r²SCAN gives Zn and Zr co-doped wurtzite AlN (4.17% and 4.17% of cation sites, respectively) (fully relaxed, single Al44Zn2Zr2N48 SQS) (remark: the same calculation in r2SCAN+rVV10 missed its lab check) a kt2 (electromechanical coupling) of 7.5 %.